DFT results

MgZr4N5 [C2/m, monoclinic], spin-orbit: if heavy; r2SCAN meta-GGA; r2SCAN electron-phonon resistivity at 300 K in the lowest-resistivity direction, including any SOC correction 20.42 uOhm cm; r2SCAN electrical resistivity anisotropy ratio (max/min, including any SOC correction) 1.76; electrical resistivity due to phonon scattering at 77 K in the Ziman approximation, using r2SCAN with any correction for spin-orbit interaction 2.33 uOhm cm; phonon-limited TCR at 300 K (r2SCAN, including any SOC correction) 0.433 % per K; electron transport relaxation time τ_tr at 300 K (Drude model, r2SCAN, incl. any SOC correction) 5.9 fs; plasma frequency (r2SCAN, with any SOC correction) 5.56 eV
Na2ZnGeO4 [Pc]; TASK; calculated smallest vertical gap minus fundamental gap at the TASK level 0.10 eV